Calculated properties

Compound, Method, Remark, Result
WSe2/SbI3 van der Waals heterostructure, r²SCAN+rVV10 with HSE06 band edges, -, electron barrier from the lower sheet into the upper 0.508 eV
β-Al1.25In0.5Ga0.25O3/β-Al0.5Ga1.5O3 on β-Al0.5Ga1.5O3(−201), a dielectric-dependent hybrid+SOC, this method failed a lab check: barrier for holes, hole barrier from the first layer into the second 0.174 eV
P-4m2 Si3Ge(112) [diamond structure (110)] on Fd-3m Bi2Sn2O7(110), r²SCAN+rVV10 with HSE06 band edges, -, valence offset (film less substrate) 2.30 eV
film of Ba on SiGe(110), DFT (r2SCAN), -, interface energy -0.50 J/m²